alpha-quartz SiO2, H-F pair (H_i–F_O), net magnetization 0 μB (q = +2), 1 μB (q = +1), metastable geometry for q = +1; DD-r2SCAN (remark: one charge is never the lowest (negative U); the pair isn't bound at some charges; one vibration describes it poorly; from an extrapolated curve; such values missed their lab check); Huang–Rhys factor for lattice relaxation after the charge-state change +2 → +1, evaluated in charge state +1 120
monoclinic HfO2 (space group P2_1/c, no. 14), N-Ti pair (N_i–Ti_Hf), net magnetization 0 μB (q = -1), 1 μB (q = -2), metastable geometry for q = -2; DD-r2SCAN (remark: one charge is never the lowest (negative U); one vibration describes it poorly; such values missed their lab check); Huang–Rhys factor for lattice relaxation after the charge-state change -2 → -1, evaluated in charge state -1 38; energy of the effective phonon mode at charge -1, 1D configuration coordinate for the -1/-2 transition 25 meV; Huang–Rhys factor for lattice relaxation after the charge-state change -1 → -2, evaluated in charge state -2 31; energy of the effective phonon mode at charge -2, 1D configuration coordinate for the -1/-2 transition 28 meV; free-to-bound emission linewidth at 0 K (electron capture in charge state -1) 0.42 eV
AlN, interstitial Al (Al_i), net magnetization 0 μB (q = +3), 1 μB (q = +2), metastable geometry for q = +2; r2SCAN (remark: one charge is never the lowest (negative U); one vibration describes it poorly; from an extrapolated curve; such values missed their lab check); Huang–Rhys factor for lattice relaxation after the charge-state change +3 → +2, evaluated in charge state +2 42
cuprite (Cu2O), Cl-on-O substitution (Cl_O), total spin moment of 0 μB in the +1 charge state and 1 μB in the 0 charge state; HSE06 (remark: it has rearranged away from the named sites; one charge is never the lowest (negative U); one vibration describes it poorly; from an extrapolated curve; such values missed their lab check); Huang–Rhys factor for lattice relaxation after the charge-state change +1 → 0, evaluated in charge state 0 53
zinc-blende GaAs (space group F-43m), Cl on As's site, net spin 1 μB at charge +1 and 0 μB at charge 0; HSE06 (remark: one charge is never the lowest (negative U); one vibration describes it poorly; from an extrapolated curve; such values missed their lab check); Huang–Rhys factor for lattice relaxation after the charge-state change 0 → +1, evaluated in charge state +1 100